Calculated properties

Crystal  Space group  Theory  C44 [GPa]  Poisson's ratio (Hill)  v_L (polycrystal) [km/s]  Polycrystalline transverse sound velocity [km/s]  Debye temperature Θ_D from the average sound velocity [K]
CdSn4Te5  I4/mmm  PET-OMat-S (machine-learned potential)  12.08  0.282  3.260  1.795  187.4